DFT results

At the r2SCAN with the coupling to phonons level, Ir2LuSi2 (space group P4/nmm, No. 129) shows an electronic specific heat coefficient γ calculated with r2SCAN of 7.55 mJ/(mol K²).
According to r2SCAN with the coupling to phonons, RaBaBi (space group I4/mmm) has an electronic specific heat coefficient γ calculated with r2SCAN of 3.87 mJ/(mol K²).
At the r2SCAN with the coupling to phonons level, TiSiS (space group P4/nmm, No. 129) shows an electronic specific heat coefficient γ calculated with r2SCAN of 1.63 mJ/(mol K²).
At the r2SCAN with the coupling to phonons level, Rh4CaSr (space group F-43m, No. 216) shows an electronic specific heat coefficient γ calculated with r2SCAN of 58.02 mJ/(mol K²).
At the r2SCAN with the coupling to phonons level, AlGaY4Si6 (space group P-6m2, No. 187) shows an electronic specific heat coefficient γ calculated with r2SCAN of 27.25 mJ/(mol K²).
At the r2SCAN with the coupling to phonons level, Al8CdAg (space group R3m, No. 160) shows an electronic specific heat coefficient γ calculated with r2SCAN of 10.52 mJ/(mol K²).
At the r2SCAN with the coupling to phonons level, BaPtAs (space group P-6m2) shows an electronic specific heat coefficient γ calculated with r2SCAN of 6.94 mJ/(mol K²).
At the r2SCAN with the coupling to phonons level, Os2ThGe2 (space group I4/mmm, No. 139) shows an electronic specific heat coefficient γ calculated with r2SCAN of 8.24 mJ/(mol K²).
According to r2SCAN with the coupling to phonons, D019 InTi3 (space group P63/mmc, No. 194) has an electronic specific heat coefficient γ calculated with r2SCAN of 7.97 mJ/(mol K²).
According to r2SCAN with the coupling to phonons, Rh3Be2 (space group I4/mmm) has an electronic specific heat coefficient γ calculated with r2SCAN of 15.04 mJ/(mol K²).
At the r2SCAN with the coupling to phonons level, SrBa (space group Pm-3m, No. 221) shows an electronic specific heat coefficient γ calculated with r2SCAN of 7.12 mJ/(mol K²).
According to r2SCAN with the coupling to phonons, RaSr3 (space group Pm-3m) has an electronic specific heat coefficient γ calculated with r2SCAN of 10.38 mJ/(mol K²).
At the r2SCAN with the coupling to phonons level, rock-salt LaO (space group Fm-3m, No. 225) shows an electronic specific heat coefficient γ calculated with r2SCAN of 5.20 mJ/(mol K²).
At the r2SCAN with the coupling to phonons level, BeIr2Si (space group Fm-3m, No. 225) shows an electronic specific heat coefficient γ calculated with r2SCAN of 2.98 mJ/(mol K²).
According to r2SCAN with the coupling to phonons, δ-YH2 (space group Fm-3m) has an electronic specific heat coefficient γ calculated with r2SCAN of 1.98 mJ/(mol K²).
At the r2SCAN with the coupling to phonons level, ZnRe (space group P-6m2, No. 187) shows an electronic specific heat coefficient γ calculated with r2SCAN of 4.30 mJ/(mol K²).
At the r2SCAN with the coupling to phonons level, Al2Ba2GeSi (space group P-6m2, No. 187) shows an electronic specific heat coefficient γ calculated with r2SCAN of 15.86 mJ/(mol K²).
According to r2SCAN with the coupling to phonons, Au2YLu (space group Fm-3m, No. 225) has an electronic specific heat coefficient γ calculated with r2SCAN of 7.16 mJ/(mol K²).
At the r2SCAN with the coupling to phonons level, Tc2TiSi (space group Fm-3m, No. 225) shows an electronic specific heat coefficient γ calculated with r2SCAN of 15.05 mJ/(mol K²).
According to r2SCAN with the coupling to phonons, TlPtK (space group Pnma, No. 62) has an electronic specific heat coefficient γ calculated with r2SCAN of 2.60 mJ/(mol K²).
According to r2SCAN with the coupling to phonons, Tc2NbHf3Ge3 (space group Amm2, No. 38) has an electronic specific heat coefficient γ calculated with r2SCAN of 29.81 mJ/(mol K²).
At the r2SCAN with the coupling to phonons level, Zr2CN (space group R-3m, No. 166) shows an electronic specific heat coefficient γ calculated with r2SCAN of 3.50 mJ/(mol K²).
According to r2SCAN with the coupling to phonons, Mg2IrH6 (space group Fm-3m) has an electronic specific heat coefficient γ calculated with r2SCAN of 20.80 mJ/(mol K²).
At the r2SCAN with the coupling to phonons level, Al3Li (space group P63/mmc, No. 194) shows an electronic specific heat coefficient γ calculated with r2SCAN of 4.58 mJ/(mol K²).